Relaxed structures from a DFT study of these cases:
- a layer of atomic O on the W(110) surface; 10.5 O atoms/nm²
- subsurface interstitial O under the W(110) surface
- inward diffusion of O at the W(110) surface
- outward diffusion of O at the W(110) surface
- the transition state for diffusion of O into the W(110) surface

They can include metastable forms, forms that only their symmetry keeps from distorting, and reference structures, such as a clean host or a free molecule. Many lattices were held, and may come from another functional. Learned potentials proposed many of the starting structures, and made any amorphous part.

A slab (6 O and 48 W atoms), relaxed in rev-vdW-DF2 with the first 16 atoms held:
54
Lattice="7.7703 0 0 -2.5901 7.3259 0 0 0 24.7" pbc="T T F"
W 0 0 5.5
W 2.59 0.916 5.5
W 5.18 1.831 5.5
W 0 2.747 5.5
W 2.59 3.663 5.5
W 5.18 4.579 5.5
W 0 5.494 5.5
W 2.59 6.41 5.5
W 3.885 0 7.743
W 6.475 0.916 7.743
W 1.295 1.831 7.743
W 3.885 2.747 7.743
W -1.295 3.663 7.743
W 1.295 4.579 7.743
W 3.885 5.494 7.743
W -1.295 6.41 7.743
W 0.002 0.002 9.988
W 2.592 0.919 9.997
W 5.181 1.834 9.988
W 0.002 2.75 9.991
W 2.592 3.665 9.988
W 5.182 4.582 9.997
W 0.001 5.497 9.988
W 2.592 6.413 9.991
W 6.475 0.915 12.222
W 1.293 1.833 12.223
W 3.885 2.748 12.236
W -1.293 3.662 12.223
W 1.295 4.578 12.222
W 3.884 5.496 12.223
W -1.295 6.411 12.236
W 1.297 7.325 12.223
W 2.575 0.894 14.498
W 5.168 1.805 14.479
W -0.016 2.725 14.472
W 2.569 3.643 14.479
W 5.165 4.557 14.498
W -0.012 5.468 14.479
W 2.574 6.388 14.472
W 5.159 7.306 14.479
W 6.42 0.837 16.747
W 1.238 1.766 16.688
W 3.827 2.664 16.707
W 6.433 3.587 16.689
W 1.239 4.5 16.747
W 3.828 5.429 16.688
W -1.353 6.327 16.708
W 1.253 7.25 16.689
O 0.305 0.47 17.925
O 2.893 1.345 17.892
O 5.522 2.275 17.925
O 2.895 4.133 17.925
O 5.484 5.008 17.892
O 0.342 5.938 17.925

A slab (6 O and 48 W atoms), relaxed in rev-vdW-DF2 with the first 16 atoms held:
54
Lattice="7.7703 0 0 -2.5901 7.3259 0 0 0 24.7" pbc="T T F"
W 0 0 5.5
W 2.59 0.916 5.5
W 5.18 1.831 5.5
W 0 2.747 5.5
W 2.59 3.663 5.5
W 5.18 4.579 5.5
W 0 5.494 5.5
W 2.59 6.41 5.5
W 3.885 0 7.743
W 6.475 0.916 7.743
W 1.295 1.831 7.743
W 3.885 2.747 7.743
W -1.295 3.663 7.743
W 1.295 4.579 7.743
W 3.885 5.494 7.743
W -1.295 6.41 7.743
W 2.589 0.913 9.988
W 5.177 1.83 9.994
W -0.003 2.743 9.989
W 2.587 3.661 9.993
W 5.178 4.576 9.988
W -0.001 5.491 9.993
W 2.589 6.408 9.989
W 5.18 7.322 9.994
W 6.474 0.913 12.221
W 1.296 1.835 12.229
W 3.884 2.746 12.222
W -1.292 3.665 12.229
W 1.296 4.58 12.217
W 3.885 5.491 12.231
W -1.295 6.409 12.222
W 1.292 7.324 12.231
W 0.017 0.02 14.465
W 2.607 0.936 14.484
W 5.193 1.854 14.465
W 0.017 2.771 14.477
W 2.604 3.683 14.502
W 5.194 4.601 14.484
W 0.015 5.514 14.502
W 2.602 6.426 14.48
W 6.517 0.975 16.608
W 3.98 0.13 16.737
W 1.324 1.847 16.744
W 3.898 2.829 16.683
W -1.291 3.695 16.744
W 1.346 4.652 16.731
W 3.975 5.628 16.737
W -1.223 6.449 16.683
O 2.291 0.43 17.928
O -0.384 2.204 17.918
O 2.278 3.197 17.914
O 4.822 4.135 17.928
O -0.335 5.045 17.914
O 2.312 6.017 17.926

A slab (6 O and 48 W atoms), relaxed in rev-vdW-DF2 with the first 16 atoms held:
54
Lattice="7.7703 0 0 -2.5901 7.3259 0 0 0 24.7" pbc="T T F"
W 0 0 5.5
W 2.59 0.916 5.5
W 5.18 1.831 5.5
W 0 2.747 5.5
W 2.59 3.663 5.5
W 5.18 4.579 5.5
W 0 5.494 5.5
W 2.59 6.41 5.5
W 3.885 0 7.743
W 6.475 0.916 7.743
W 1.295 1.831 7.743
W 3.885 2.747 7.743
W -1.295 3.663 7.743
W 1.295 4.579 7.743
W 3.885 5.494 7.743
W -1.295 6.41 7.743
W 0.004 0.003 9.993
W 2.593 0.919 9.992
W 5.182 1.833 9.992
W 0.001 2.75 9.993
W 2.591 3.666 9.993
W 5.181 4.581 9.989
W 0.002 5.497 9.989
W 2.593 6.413 9.993
W 6.476 0.916 12.23
W 1.299 1.829 12.23
W 3.889 2.75 12.223
W -1.295 3.665 12.222
W 1.291 4.581 12.228
W 3.886 5.494 12.227
W -1.298 6.405 12.22
W 1.293 7.324 12.226
W 2.573 0.888 14.459
W 5.163 1.809 14.459
W -0.017 2.73 14.487
W 2.579 3.642 14.483
W 5.171 4.556 14.494
W -0.017 5.475 14.504
W 2.57 6.392 14.5
W 5.164 7.3 14.497
W 6.433 0.849 16.685
W 1.226 1.78 16.68
W 3.787 2.652 16.664
W 6.366 3.552 16.734
W 1.238 4.513 16.717
W 3.873 5.389 16.722
W 1.293 7.313 16.717
W -1.286 6.376 16.753
O 0.322 0.493 17.917
O 0.287 3.181 17.905
O 2.934 4.041 17.914
O 5.532 5.007 17.941
O 0.371 5.991 17.943
O 2.936 6.878 17.911

A slab (6 O and 48 W atoms), relaxed in rev-vdW-DF2 with the first 16 atoms held:
54
Lattice="7.7703 0 0 -2.5901 7.3259 0 0 0 24.7" pbc="T T F"
W 0 0 5.5
W 2.59 0.916 5.5
W 5.18 1.831 5.5
W 0 2.747 5.5
W 2.59 3.663 5.5
W 5.18 4.579 5.5
W 0 5.494 5.5
W 2.59 6.41 5.5
W 3.885 0 7.743
W 6.475 0.916 7.743
W 1.295 1.831 7.743
W 3.885 2.747 7.743
W -1.295 3.663 7.743
W 1.295 4.579 7.743
W 3.885 5.494 7.743
W -1.295 6.41 7.743
W 0.002 0.001 9.991
W 2.589 0.916 9.988
W 5.179 1.839 9.99
W 0 2.749 9.993
W 2.59 3.664 9.989
W 5.182 4.581 9.994
W 0.001 5.493 9.989
W 2.593 6.412 9.99
W 3.88 0.009 12.21
W 6.481 0.925 12.222
W 1.3 1.834 12.22
W 3.891 2.761 12.236
W -1.291 3.678 12.24
W 1.305 4.586 12.235
W 3.896 5.496 12.229
W -1.291 6.404 12.235
W 2.598 6.521 14.437
W 0.039 0.013 14.466
W 2.583 0.872 14.472
W 5.154 1.866 14.463
W -0.005 2.704 14.468
W 2.556 3.607 14.492
W 0.057 5.437 14.526
W 5.207 4.627 14.568
O 3.422 5.108 15.649
W 6.428 0.928 16.678
W 1.25 1.625 16.65
W 3.767 2.58 16.709
W 6.46 3.521 16.725
W 1.36 7.316 16.735
W 1.212 4.266 16.804
W -1.02 6.197 16.809
W 4.285 5.596 17.393
O 0.238 0.151 17.844
O 3.057 4.084 17.905
O 0.589 5.882 17.98
O 2.936 6.968 17.995
O 5.892 4.839 18.223

A slab (6 O and 48 W atoms), relaxed in rev-vdW-DF2 with the first 16 atoms held:
54
Lattice="7.7703 0 0 -2.5901 7.3259 0 0 0 24.7" pbc="T T F"
W 0 0 5.5
W 2.59 0.916 5.5
W 5.18 1.831 5.5
W 0 2.747 5.5
W 2.59 3.663 5.5
W 5.18 4.579 5.5
W 0 5.494 5.5
W 2.59 6.41 5.5
W 3.885 0 7.743
W 6.475 0.916 7.743
W 1.295 1.831 7.743
W 3.885 2.747 7.743
W -1.295 3.663 7.743
W 1.295 4.579 7.743
W 3.885 5.494 7.743
W -1.295 6.41 7.743
W 0.003 0.003 9.994
W 2.597 0.922 9.996
W 5.18 1.834 9.993
W 0.007 2.747 9.989
W 2.589 3.665 9.997
W 5.178 4.58 9.985
W 0.001 5.496 9.987
W 2.588 6.412 9.991
W 6.466 0.913 12.234
W 1.3 1.836 12.239
W -1.288 3.664 12.206
W 1.297 4.579 12.247
W 3.875 5.499 12.223
W -1.285 6.426 12.204
W 1.284 7.324 12.227
W 3.888 2.748 12.251
W 5.241 4.65 14.365
W 2.563 0.882 14.494
W 5.139 1.768 14.478
W -0.037 2.721 14.458
W 2.567 3.635 14.544
W -0.006 5.475 14.51
W 2.557 6.404 14.533
W 5.139 7.311 14.5
O 4.262 3.944 15.939
W 1.139 1.708 16.645
W 6.38 3.529 16.631
W 6.338 0.926 16.767
W 1.112 4.39 16.799
W -1.34 6.31 16.759
W 1.224 7.216 16.797
W 3.674 5.621 16.853
W 3.547 2.388 16.959
O 0.275 0.468 17.926
O 5.444 4.907 17.855
O 2.783 4.083 17.955
O 0.266 5.89 18
O 2.86 6.922 18.092

A slab (6 O and 48 W atoms), relaxed in rev-vdW-DF2 with the first 16 atoms held:
54
Lattice="7.7703 0 0 -2.5901 7.3259 0 0 0 24.7" pbc="T T F"
W 0 0 5.5
W 2.59 0.916 5.5
W 5.18 1.831 5.5
W 0 2.747 5.5
W 2.59 3.663 5.5
W 5.18 4.579 5.5
W 0 5.494 5.5
W 2.59 6.41 5.5
W 3.885 0 7.743
W 6.475 0.916 7.743
W 1.295 1.831 7.743
W 3.885 2.747 7.743
W -1.295 3.663 7.743
W 1.295 4.579 7.743
W 3.885 5.494 7.743
W -1.295 6.41 7.743
W 0.005 0.015 9.998
W 2.592 0.925 9.992
W 5.187 1.844 10.001
W -0.019 2.723 9.971
W 2.602 3.649 9.967
W 5.178 4.589 10.007
W -0.001 5.503 9.987
W 2.602 6.417 10.004
W 1.255 4.437 12.071
W 3.891 0.088 12.211
W 3.944 5.519 12.234
W 6.49 0.937 12.28
W 1.31 1.82 12.255
W 3.903 2.789 12.268
W -1.285 3.687 12.267
W -1.322 6.426 12.258
O 1.573 5.802 13.435
W 5.215 1.885 14.526
W 0.021 2.789 14.523
W 0.052 0.06 14.595
W 2.611 0.99 14.559
W 2.637 3.681 14.567
W 5.185 4.626 14.575
W -0.042 5.544 14.634
W 2.743 6.585 14.787
W 1.289 1.874 16.711
W 3.811 2.748 16.748
W 6.419 3.671 16.75
W 1.229 4.548 16.816
W 3.985 0.09 16.863
W 6.538 1.021 16.864
W 3.924 5.501 16.89
W -1.218 6.455 16.877
O 0.448 0.65 18.04
O 2.924 4.122 18.017
O 5.637 5.045 18.04
O 0.452 6.04 18.045
O 3.03 6.995 18.072

A slab (6 O and 48 W atoms), relaxed in rev-vdW-DF2 with the first 16 atoms held:
54
Lattice="7.7703 0 0 -2.5901 7.3259 0 0 0 24.7" pbc="T T F"
W 0 0 5.5
W 2.59 0.916 5.5
W 5.18 1.831 5.5
W 0 2.747 5.5
W 2.59 3.663 5.5
W 5.18 4.579 5.5
W 0 5.494 5.5
W 2.59 6.41 5.5
W 3.885 0 7.743
W 6.475 0.916 7.743
W 1.295 1.831 7.743
W 3.885 2.747 7.743
W -1.295 3.663 7.743
W 1.295 4.579 7.743
W 3.885 5.494 7.743
W -1.295 6.41 7.743
W 2.571 0.923 9.984
W 5.178 1.828 9.993
W 0.014 2.767 9.983
W 2.591 3.659 10.002
W 5.193 4.562 9.984
W -0.004 5.493 10.001
W 2.582 6.396 9.968
W 5.18 7.323 9.994
W 3.743 0.035 12.214
W 6.557 1.035 12.161
W 3.965 5.376 12.222
W 1.304 1.851 12.263
W 3.899 2.717 12.271
W -1.277 3.68 12.258
W 1.27 4.547 12.262
W -1.333 6.406 12.268
O 2.928 6.899 12.972
W -0.03 2.707 14.532
W 2.561 3.618 14.547
W 2.571 0.857 14.557
W 5.144 1.825 14.567
W 5.152 4.534 14.588
W -0.032 5.449 14.569
W 5.186 7.285 14.61
W 2.506 6.302 14.797
W 1.233 1.77 16.699
W 6.461 0.887 16.812
W 3.759 2.636 16.76
W 6.362 3.571 16.763
W 1.15 4.432 16.834
W -1.287 6.342 16.847
W 3.831 5.378 16.89
W 1.317 7.292 16.879
O 0.388 0.524 18.005
O 2.86 3.997 18.028
O 5.571 4.953 18.031
O 0.37 5.93 18.06
O 2.976 6.884 18.061

A slab (6 O and 48 W atoms), relaxed in rev-vdW-DF2 with the first 16 atoms held:
54
Lattice="7.7703 0 0 -2.5901 7.3259 0 0 0 24.7" pbc="T T F"
W 0 0 5.5
W 2.59 0.916 5.5
W 5.18 1.831 5.5
W 0 2.747 5.5
W 2.59 3.663 5.5
W 5.18 4.579 5.5
W 0 5.494 5.5
W 2.59 6.41 5.5
W 3.885 0 7.743
W 6.475 0.916 7.743
W 1.295 1.831 7.743
W 3.885 2.747 7.743
W -1.295 3.663 7.743
W 1.295 4.579 7.743
W 3.885 5.494 7.743
W -1.295 6.41 7.743
W 0.006 0.006 9.991
W 2.594 0.925 10.004
W 5.18 1.834 10
W 0.007 2.753 10.005
W 2.578 3.646 9.98
W 5.19 4.57 9.97
W 0.002 5.495 9.998
W 2.579 6.418 9.972
W 3.839 5.433 12.08
W 3.89 0.002 12.25
W 6.479 0.963 12.226
W -1.292 3.672 12.243
W -1.255 6.426 12.221
W 1.3 1.83 12.259
W 3.894 2.744 12.268
W 1.291 4.586 12.267
O 4.198 5.949 13.929
W 2.589 0.926 14.541
W 5.186 1.794 14.526
W 0.017 2.752 14.535
W 2.564 3.635 14.557
W 5.285 4.438 14.608
W -0.036 5.49 14.563
W 2.421 6.456 14.643
W 0.068 0.112 14.651
W 1.267 1.81 16.728
W 3.907 0.013 16.849
W 6.484 0.918 16.816
W 3.784 2.67 16.761
W 6.373 3.584 16.797
W 1.185 4.479 16.816
W 3.841 5.402 16.86
W -1.272 6.381 16.854
O 0.399 0.559 18.02
O 2.881 4.03 18.019
O 5.545 4.986 18.024
O 0.385 5.951 18.039
O 2.961 6.902 18.02

A slab (6 O and 48 W atoms), relaxed in rev-vdW-DF2 with the first 16 atoms held:
54
Lattice="7.7703 0 0 -2.5901 7.3259 0 0 0 24.7" pbc="T T F"
W 0 0 5.5
W 2.59 0.916 5.5
W 5.18 1.831 5.5
W 0 2.747 5.5
W 2.59 3.663 5.5
W 5.18 4.579 5.5
W 0 5.494 5.5
W 2.59 6.41 5.5
W 3.885 0 7.743
W 6.475 0.916 7.743
W 1.295 1.831 7.743
W 3.885 2.747 7.743
W -1.295 3.663 7.743
W 1.295 4.579 7.743
W 3.885 5.494 7.743
W -1.295 6.41 7.743
W 0.012 0.012 10.004
W 2.6 0.918 10.01
W 5.192 1.838 9.993
W -0.017 2.723 9.974
W 2.595 3.665 9.99
W 5.188 4.583 9.988
W -0.014 5.504 9.967
W 2.594 6.424 10.004
W 1.178 4.494 12.078
W 3.887 0.067 12.241
W 6.463 3.678 12.243
W 3.971 5.527 12.206
W 6.491 0.941 12.283
W 1.308 1.844 12.271
W 3.911 2.735 12.256
W -1.263 6.434 12.269
O 2.351 5.302 13.422
W 2.63 0.938 14.549
W 5.211 1.918 14.548
W 0.023 2.792 14.522
W 0.033 0.06 14.569
W 2.636 3.656 14.581
W 5.258 4.636 14.587
W -0.008 5.551 14.592
W 2.682 6.645 14.798
W 1.303 1.866 16.692
W 3.83 2.748 16.788
W 6.416 3.671 16.767
W 1.225 4.551 16.811
W -1.195 6.437 16.831
W 3.982 0.103 16.893
W 6.534 1.029 16.868
W 3.919 5.513 16.852
O 0.466 0.632 18.006
O 2.937 4.139 18.003
O 5.618 5.075 18.022
O 0.452 6.025 18.048
O 3.048 6.99 18.074

A slab (6 O and 48 W atoms), relaxed in rev-vdW-DF2 with the first 16 atoms held:
54
Lattice="7.7703 0 0 -2.5901 7.3259 0 0 0 24.7" pbc="T T F"
W 0 0 5.5
W 2.59 0.916 5.5
W 5.18 1.831 5.5
W 0 2.747 5.5
W 2.59 3.663 5.5
W 5.18 4.579 5.5
W 0 5.494 5.5
W 2.59 6.41 5.5
W 3.885 0 7.743
W 6.475 0.916 7.743
W 1.295 1.831 7.743
W 3.885 2.747 7.743
W -1.295 3.663 7.743
W 1.295 4.579 7.743
W 3.885 5.494 7.743
W -1.295 6.41 7.743
W 0.004 0.003 9.987
W 2.591 0.916 9.996
W 5.177 1.84 9.987
W 0.001 2.747 9.989
W 2.591 3.668 9.992
W 5.181 4.582 9.996
W 0.002 5.493 9.991
W 2.592 6.413 9.993
W 6.468 0.921 12.216
W 1.309 1.844 12.212
W 3.891 2.754 12.232
W -1.291 3.667 12.237
W 1.301 4.577 12.23
W 3.886 5.495 12.241
W -1.292 6.4 12.236
W 1.294 7.32 12.223
W 0.03 0.075 14.392
W 2.597 0.88 14.472
W 5.172 1.791 14.465
W -0.008 2.752 14.476
W 2.582 3.64 14.505
W 5.131 4.534 14.511
W 0.012 5.473 14.54
W 2.548 6.374 14.509
O 5.072 6.148 15.921
W 1.291 1.713 16.616
W 6.44 0.943 16.719
W 3.781 2.558 16.711
W 6.355 3.525 16.706
W 1.169 4.366 16.804
W 1.42 7.227 16.764
W 3.65 5.214 16.921
W -0.98 6.309 16.944
O 0.368 0.433 17.815
O 5.585 4.9 17.954
O 3.037 6.871 17.998
O 2.793 3.826 18.083
O 0.546 5.863 18.113

A slab (6 O and 48 W atoms), relaxed in rev-vdW-DF2 with the first 16 atoms held:
54
Lattice="7.7703 0 0 -2.5901 7.3259 0 0 0 24.7" pbc="T T F"
W 0 0 5.5
W 2.59 0.916 5.5
W 5.18 1.831 5.5
W 0 2.747 5.5
W 2.59 3.663 5.5
W 5.18 4.579 5.5
W 0 5.494 5.5
W 2.59 6.41 5.5
W 3.885 0 7.743
W 6.475 0.916 7.743
W 1.295 1.831 7.743
W 3.885 2.747 7.743
W -1.295 3.663 7.743
W 1.295 4.579 7.743
W 3.885 5.494 7.743
W -1.295 6.41 7.743
W 0.004 0.003 9.984
W 2.591 0.914 9.995
W 5.178 1.835 9.987
W -0.002 2.747 9.994
W 2.592 3.667 9.994
W 5.181 4.582 9.992
W 0.003 5.493 9.986
W 2.591 6.412 9.992
W 6.469 0.915 12.229
W 1.302 1.837 12.223
W 3.886 2.751 12.225
W -1.291 3.663 12.232
W 1.295 4.581 12.229
W 3.888 5.5 12.231
W -1.296 6.404 12.229
W 1.292 7.324 12.229
W 0.044 0.05 14.429
W 2.589 0.908 14.479
W 5.178 1.799 14.48
W -0.01 2.75 14.483
W 2.576 3.646 14.481
W 5.15 4.526 14.485
W -0.018 5.492 14.521
W 2.552 6.37 14.502
O 4.831 6.728 16.27
W 1.279 1.827 16.659
W 3.797 2.598 16.71
W 6.312 3.671 16.694
W 6.391 1.075 16.804
W 1.149 4.454 16.764
W 3.693 5.214 16.842
W 1.401 7.275 16.75
W -1.067 6.379 16.862
O 0.456 0.73 18.006
O 2.762 3.85 18.018
O 5.544 5.025 17.965
O 2.997 6.909 17.973
O 0.483 5.958 18.056

A slab (6 O and 48 W atoms), relaxed in rev-vdW-DF2 with the first 16 atoms held:
54
Lattice="7.7703 0 0 -2.5901 7.3259 0 0 0 24.7" pbc="T T F"
W 0 0 5.5
W 2.59 0.916 5.5
W 5.18 1.831 5.5
W 0 2.747 5.5
W 2.59 3.663 5.5
W 5.18 4.579 5.5
W 0 5.494 5.5
W 2.59 6.41 5.5
W 3.885 0 7.743
W 6.475 0.916 7.743
W 1.295 1.831 7.743
W 3.885 2.747 7.743
W -1.295 3.663 7.743
W 1.295 4.579 7.743
W 3.885 5.494 7.743
W -1.295 6.41 7.743
W 0.004 0.001 9.99
W 2.588 0.912 9.994
W 5.181 1.832 9.991
W -0.001 2.745 9.995
W 2.59 3.661 9.995
W 5.181 4.583 9.989
W 0.002 5.494 9.992
W 2.593 6.412 9.985
W 6.473 0.899 12.226
W 1.297 1.83 12.237
W 3.878 2.753 12.215
W -1.288 3.659 12.228
W 1.299 4.589 12.221
W 3.892 5.492 12.226
W -1.296 6.406 12.239
W 1.29 7.325 12.232
W 5.169 1.835 14.441
W -0.004 2.763 14.435
W 0.021 0.012 14.483
W 2.578 0.903 14.497
W 2.58 3.641 14.479
W 5.172 4.562 14.488
W 0.014 5.487 14.514
W 2.581 6.382 14.507
W 6.312 1.144 16.644
O 5.055 6.992 16.582
W 3.788 2.683 16.659
W 6.393 3.677 16.671
W 1.442 7.283 16.705
W 1.202 1.79 16.765
W 1.283 4.405 16.76
W 3.855 5.381 16.802
W -0.922 6.301 16.878
O 2.958 4.034 17.963
O 5.643 5.008 18
O 0.663 5.887 18.02
O 3.051 7.03 17.951
O 1.52 0.692 18.225

A slab (6 O and 48 W atoms), relaxed in rev-vdW-DF2 with the first 16 atoms held:
54
Lattice="7.7703 0 0 -2.5901 7.3259 0 0 0 24.7" pbc="T T F"
W 0 0 5.5
W 2.59 0.916 5.5
W 5.18 1.831 5.5
W 0 2.747 5.5
W 2.59 3.663 5.5
W 5.18 4.579 5.5
W 0 5.494 5.5
W 2.59 6.41 5.5
W 3.885 0 7.743
W 6.475 0.916 7.743
W 1.295 1.831 7.743
W 3.885 2.747 7.743
W -1.295 3.663 7.743
W 1.295 4.579 7.743
W 3.885 5.494 7.743
W -1.295 6.41 7.743
W 7.765 0 10.002
W 2.592 0.918 10.005
W 5.182 1.827 10
W -0.003 2.745 9.999
W 2.602 3.658 9.969
W 5.179 4.581 10.005
W -0.009 5.505 9.967
W 2.605 6.432 9.976
W 1.35 4.656 12.081
W 1.286 1.778 12.231
W 6.433 3.641 12.227
W 3.883 0 12.254
W 6.469 0.907 12.264
W 3.882 2.743 12.257
W 3.887 5.495 12.259
W -1.297 6.399 12.252
O 0.94 4.05 13.89
W 2.548 0.901 14.541
W 5.128 1.766 14.54
W -0.129 2.571 14.621
W 2.726 3.602 14.613
W 5.198 4.546 14.554
W -0.105 5.584 14.599
W 2.573 6.407 14.588
W 5.117 7.267 14.575
W 1.241 1.753 16.714
W 6.43 0.871 16.824
W 3.755 2.604 16.827
W 6.332 3.567 16.755
W 3.824 5.389 16.817
W 1.304 7.275 16.82
W 1.164 4.449 16.9
W -1.304 6.342 16.864
O 0.336 0.538 18.012
O 2.869 4.021 18.026
O 5.495 4.953 18.014
O 2.93 6.838 18.023
O 0.345 5.936 18.062

A slab (6 O and 48 W atoms), relaxed in rev-vdW-DF2 with the first 16 atoms held:
54
Lattice="7.7703 0 0 -2.5901 7.3259 0 0 0 24.7" pbc="T T F"
W 0 0 5.5
W 2.59 0.916 5.5
W 5.18 1.831 5.5
W 0 2.747 5.5
W 2.59 3.663 5.5
W 5.18 4.579 5.5
W 0 5.494 5.5
W 2.59 6.41 5.5
W 3.885 0 7.743
W 6.475 0.916 7.743
W 1.295 1.831 7.743
W 3.885 2.747 7.743
W -1.295 3.663 7.743
W 1.295 4.579 7.743
W 3.885 5.494 7.743
W -1.295 6.41 7.743
W 0.003 0.001 10.005
W 2.607 0.9 9.987
W 5.178 1.833 10.001
W -0.012 2.734 9.962
W 2.584 3.66 9.994
W 5.156 4.59 9.983
W -0.003 5.489 9.993
W 2.605 6.428 9.983
W 1.407 1.691 12.232
W 6.303 3.72 12.212
W 1.388 4.703 12.171
W 3.914 0.014 12.261
W 6.457 0.885 12.27
W 3.852 2.752 12.272
W 3.891 5.529 12.265
W -1.276 6.373 12.268
O 0.312 3.201 12.859
W 5.155 1.797 14.529
W 2.573 0.877 14.555
W 2.609 3.653 14.59
W 5.166 4.548 14.582
W -0.02 5.498 14.61
W 2.571 6.387 14.589
W 5.156 7.29 14.573
W -0.053 2.671 14.717
W 6.462 0.885 16.826
W 1.26 1.755 16.754
W 3.776 2.639 16.766
W 6.324 3.565 16.804
W 1.173 4.447 16.845
W 3.832 5.401 16.828
W -1.281 6.344 16.844
W 1.33 7.285 16.808
O 0.371 0.507 18.026
O 2.885 4.023 18.014
O 5.515 5.009 18.027
O 0.384 5.939 18.039
O 2.948 6.869 18.023

A slab (6 O and 48 W atoms), relaxed in rev-vdW-DF2 with the first 16 atoms held:
54
Lattice="7.7703 0 0 -2.5901 7.3259 0 0 0 24.7" pbc="T T F"
W 0 0 5.5
W 2.59 0.916 5.5
W 5.18 1.831 5.5
W 0 2.747 5.5
W 2.59 3.663 5.5
W 5.18 4.579 5.5
W 0 5.494 5.5
W 2.59 6.41 5.5
W 3.885 0 7.743
W 6.475 0.916 7.743
W 1.295 1.831 7.743
W 3.885 2.747 7.743
W -1.295 3.663 7.743
W 1.295 4.579 7.743
W 3.885 5.494 7.743
W -1.295 6.41 7.743
W 0.005 0.003 9.991
W 2.59 0.915 9.991
W 5.183 1.831 9.986
W 0.001 2.752 9.991
W 2.589 3.666 9.989
W 5.182 4.58 9.99
W 0.002 5.496 9.994
W 2.592 6.409 9.99
W 3.879 0.001 12.228
W 6.473 0.915 12.217
W 1.302 1.833 12.237
W 3.893 2.747 12.215
W -1.294 3.674 12.228
W 1.295 4.595 12.246
W 3.899 5.502 12.22
W -1.284 6.404 12.251
W -0.048 2.708 14.409
W 2.556 0.9 14.483
W 5.161 1.834 14.461
W 2.697 3.712 14.461
W 5.203 4.581 14.508
W 2.602 6.464 14.465
W 5.157 7.316 14.506
W 0.018 5.512 14.58
O 1.109 3.9 15.708
W 1.199 1.937 16.621
W 6.442 0.946 16.705
W 3.847 2.615 16.694
W 3.764 5.396 16.717
W 1.305 7.283 16.718
W 6.277 3.66 16.774
W -1.393 6.477 16.784
W 0.874 4.696 17.571
O 0.366 0.675 17.922
O 2.295 3.32 17.891
O 2.952 6.885 17.913
O 5.381 5.132 17.959
O 0.184 6.327 18.256
